| crystal | symmetry | case | method | DOS near E_F (about ±0.2 eV) [states/eV per atom] | spin polarization P close to the Fermi level [%] | largest on-site spin moment [Bohr magnetons] | energy difference E − E(FM start) [meV per Fe atom] |
|---|---|---|---|---|---|---|---|
| Fe6SnSi | P4/mmm | spins alternating (100) planes | DFT (PBEsol) | 1.054 | -6.89 | 2.667 | 91.68 |